Simulation summary

Calculations on BaZn<sub>2</sub>Al(11-20) [R-3m, no. 166] (d<sub>slab</sub> = 6.6 Å) with r2SCAN yield a mean distance to the closest neighbouring atom of 2.783 Å, a film thickness measured between the outermost atomic centers of 4.930 Å and a separation of the closest pair of atoms of 2.568 Å.